Computed values

the aqueous [Hf(C$_6$H$_5$O)(OH)$_5$]²⁻ ion (octahedral, singlet, ligand bound by 1 phenolic O; ligand, in any protonation state: phenolate) was studied in B3LYP-D4/C-PCM with 12 explicit outer waters, where its mean Hf–OAr bond length equals 2.104 Å, its average hafnium–hydroxide bond distance equals 2.118 Å, its count of donated hydrogen bonds to outer-sphere water equals 3 and its number of H-bonds accepted by the solute from the outer waters equals 11.